DFT results

La2Rh3IrGa4 (No. 115), iridium-193 Mössbauer spectra
functional: r2SCAN
δ(Ir) relative to metallic Ir: 0.23 mm/s

LiIrF6 (No. 148), iridium-193 Mössbauer spectra
functional: r2SCAN
δ(Ir) relative to metallic Ir: -0.45 mm/s

Na2TlIrCl8 (No. 10), iridium-193 Mössbauer spectra
functional: r2SCAN+rVV10
δ(Ir) relative to metallic Ir: -1.83 mm/s

TaVMn2Ir2Al2 (No. 115), iridium-193 Mössbauer spectra
functional: r2SCAN
δ(Ir) relative to metallic Ir: 1.03 mm/s

FeRuIrAl (No. 216), iridium-193 Mössbauer spectra
functional: r2SCAN
δ(Ir) relative to metallic Ir: -0.06 mm/s
Ir quadrupole splitting: 0.00 mm/s

YbIrF7 (P21), 193Ir Mössbauer spectrum
functional: r2SCAN
δ(Ir) relative to metallic Ir: -1.75 mm/s

Fe3Ir (R-3m), 193Ir Mössbauer spectrum
functional: r2SCAN
δ(Ir) relative to metallic Ir: 0.94 mm/s

CoIrPt6 (No. 139), iridium-193 Mössbauer spectra
functional: r2SCAN
δ(Ir) relative to metallic Ir: -0.20 mm/s

ScNiIrAl (No. 216), iridium-193 Mössbauer spectra
functional: r2SCAN
δ(Ir) relative to metallic Ir: 1.17 mm/s
Ir quadrupole splitting: 0.00 mm/s

La6Ir2PtAu3 (C2/m), 193Ir Mössbauer spectrum
functional: r2SCAN
δ(Ir) relative to metallic Ir: 3.64 mm/s

BaNi2Ir (No. 160), iridium-193 Mössbauer spectra
functional: r2SCAN
δ(Ir) relative to metallic Ir: 2.13 mm/s

MgHfIr4Zn2 (No. 123), iridium-193 Mössbauer spectra
functional: r2SCAN
δ(Ir) relative to metallic Ir: -0.41 mm/s

NaYbIrH6 (F-43m), 193Ir Mössbauer spectrum
functional: r2SCAN
δ(Ir) relative to metallic Ir: 0.50 mm/s
Ir quadrupole splitting: 0.00 mm/s

Sc2ZrIr2 (P-3m1), 193Ir Mössbauer spectrum
functional: r2SCAN
δ(Ir) relative to metallic Ir: 2.27 mm/s

Zr2IrAl3 (No. 194), iridium-193 Mössbauer spectra
functional: r2SCAN
δ(Ir) relative to metallic Ir: 0.51 mm/s

BaSrIrCu (R3m), 193Ir Mössbauer spectrum
functional: r2SCAN+rVV10
δ(Ir) relative to metallic Ir: 1.79 mm/s

Mg2NiIr (No. 123), iridium-193 Mössbauer spectra
functional: r2SCAN
δ(Ir) relative to metallic Ir: -0.07 mm/s

IrGa2Al (No. 63), iridium-193 Mössbauer spectra
functional: r2SCAN
δ(Ir) relative to metallic Ir: 0.25 mm/s

IrZnGa2 (No. 63), iridium-193 Mössbauer spectra
functional: r2SCAN
δ(Ir) relative to metallic Ir: -0.44 mm/s

Sr2Ca6IrAu (Fm-3m), 193Ir Mössbauer spectrum
functional: r2SCAN
δ(Ir) relative to metallic Ir: 2.72 mm/s
Ir quadrupole splitting: 0.00 mm/s

FeIr (No. 141), iridium-193 Mössbauer spectra
functional: r2SCAN
δ(Ir) relative to metallic Ir: 0.69 mm/s

Y6Ir2AuTe3 (C2/m), 193Ir Mössbauer spectrum
functional: r2SCAN+rVV10
δ(Ir) relative to metallic Ir: 3.34 mm/s

Zr2IrAu (Amm2), 193Ir Mössbauer spectrum
functional: r2SCAN
δ(Ir) relative to metallic Ir: 1.78 mm/s

Nb6MoIr (Amm2), 193Ir Mössbauer spectrum
functional: r2SCAN
δ(Ir) relative to metallic Ir: 1.50 mm/s

Ni2IrPt3 (Cmmm), 193Ir Mössbauer spectrum
functional: r2SCAN
δ(Ir) relative to metallic Ir: -0.40 mm/s

La4IrTe3 (Cmmm), 193Ir Mössbauer spectrum
functional: r2SCAN+rVV10
δ(Ir) relative to metallic Ir: 3.32 mm/s

Sr2IrPdN (No. 123), iridium-193 Mössbauer spectra
functional: r2SCAN
δ(Ir) relative to metallic Ir: 1.88 mm/s

TlIrO3 (No. 148), iridium-193 Mössbauer spectra
functional: r2SCAN+rVV10
δ(Ir) relative to metallic Ir: -0.24 mm/s

BaMnIrO6 (P312), 193Ir Mössbauer spectrum
functional: r2SCAN
δ(Ir) relative to metallic Ir: 0.79 mm/s

Ti4Rh3Ir (No. 123), iridium-193 Mössbauer spectra
functional: r2SCAN
δ(Ir) relative to metallic Ir: 1.36 mm/s

SrIr4SnP2 (No. 123), iridium-193 Mössbauer spectra
functional: r2SCAN
δ(Ir) relative to metallic Ir: -0.54 mm/s

Zr2FeIr (P4/mmm), 193Ir Mössbauer spectrum
functional: r2SCAN
δ(Ir) relative to metallic Ir: 1.58 mm/s